Within r²SCAN+rVV10//rev-vdW-DF2, the reaction Al(Me-amd)(CH3)2* → Al(Me-amd)(CH3)* + CH3* on Al/Cu-terminated η2-CuAl(001) (axes b < c < a) (Me-amd: N,N'-dimethylacetamidinate) (remark: this method puts whole depositions too far uphill) is found to have a ΔE_rxn (species adsorbed separately) of -0.77 eV.
the bond-breaking step HCOOH* → COOH* + hydrogen adatom on ruthenium (0001) with a preadsorbed CO density of 5.9 nm⁻² (lateral cell area: 1.02 nm²) was studied in optB88-vdW//rev-vdW-DF2 (remark: not checked against measurements), where its ΔE_rxn (species adsorbed separately) equals -0.54 eV.
the reaction Si2H6* → SiH3SiH2* + H* on Ni/Si-terminated NiSi(111) precovered with 0.6 iPr-dad per nm² (1.54 nm² cell, iPr-dad: 1,4-diisopropyl-1,4-diazabutadiene) was studied in r²SCAN+rVV10//rev-vdW-DF2 (remark: not checked against measurements; an adsorbed state may be short-lived), where its ΔE_rxn (species adsorbed separately) equals -1.39 eV.
The etch step *Al + *NH2 + HCl(g) → *Al-Cl + NH3(g) (HCl turning NH2 into NH3; once the site has reacted with 2 HCl) on bare (101̄0)-oriented AlN substrate (0.93 nm² slab model) was studied in rev-vdW-DF2//r²SCAN+rVV10 (remark: not checked against measurements), where its ΔE (separated reactants → separated products) equals 0.33 eV.
Within RPBE//rev-vdW-DF2, the reaction MoH2Cp2* + H* → MoH2(Cp)* + CpH* on Mo/Si-terminated tetragonal MoSi2(110) (remark: this method puts whole depositions too far uphill) is found to have a ΔE_rxn (species adsorbed separately) of -0.66 eV.
Within r²SCAN+rVV10//rev-vdW-DF2, cleavage of hydrogen from surface-bound CH₂, with CH and H both staying adsorbed, on Ni₂Al₃(101̄1) terminated by aluminum (remark: not checked against measurements) is found to have a ΔE_rxn (species adsorbed separately) of -0.78 eV.
SiClI₃(ads) → SiClI₂(ads) + I(ads) on HfSi(210) (Si termination, b < c < a setting) was studied in r²SCAN+rVV10//rev-vdW-DF2 (remark: not checked against measurements; an adsorbate has partly split; a pose with a barely broken bond is lower), where its ΔE_rxn (species adsorbed separately) equals -0.79 eV.
Within optB88-vdW//rev-vdW-DF2, Rh(CH₃)(CO)₂* → Rh(CO)₂* + CH₃* on Rh(100) (remark: this method puts whole depositions too far uphill) is found to have a ΔE_rxn (species adsorbed separately) of -0.20 eV.
Within HSE06-D3(BJ)//r²SCAN+rVV10, the reaction C2H4(g) → C2H4* (addition to dangling bonds; one C atom bonds to each site) at the two atoms of one dimer (bare Si and bare Si) on otherwise H-covered 3C-SiC(001)-2×1 (lateral cell area of 1.52 nm²) (remark: not checked against measurements; its electronic state is in doubt) is found to have a ΔE_rxn from the separated reactants to the product of -3.11 eV.
H transfer from adsorbed CH₃CH₂CH₂C to the Si/Ti-terminated C54-TiSi₂(131) surface (unit cell with a < b < c) to give CH₃CH₂CHC* and H* was studied in RPBE//rev-vdW-DF2 (remark: not checked against measurements), where its ΔE_rxn (species adsorbed separately) equals 0.21 eV.
The etch step *SnF2 + HF(g) → *SnF2-F + H (on 1 O) (HF splitting its H-F bond; once the site has reacted with 2 HF) on bare rutile SnO2(110) (1.29 nm² cell) was studied in rev-vdW-DF2//r²SCAN+rVV10 (remark: not checked against measurements; sensitive to the slab's thickness), where its reaction energy ΔEr (product relative to isolated reactants) equals 0.33 eV.
Within optB88-vdW//rev-vdW-DF2, the CH₃C(CH₃)O* + O* → CH₃C(CH₂)O* + OH* step on the (110) surface of W (remark: not checked against measurements) is found to have a ΔE_rxn (species adsorbed separately) of 0.67 eV.